DFT results

## Si3CSn2 (P3m1), +4.5% biaxial strain in the (0001) plane
PET-OMat-S (machine-learned potential) results
energy relative to the unstrained cell: 37.83 meV/atom
mean in-plane stress, positive in tension: 5.943 GPa

## Pd₂Gd₂Mg (P4/mbm)
PBE+U results
largest spin moment on one atom: 6.970 μB

## Zr₂HfO₆ (Immm)
DFT (LDA) results
formation energy: -3.90 eV per atom

## SnAgF₆ (P1̄)
PBE+D3(BJ) results
density of states within about 0.2 eV of the Fermi level: 0.602 states/eV per atom